r2SCAN + spin-orbit coupling gives intermetallic Ti2IrAl in F-43m a μ₀M_spin of 0.39 T.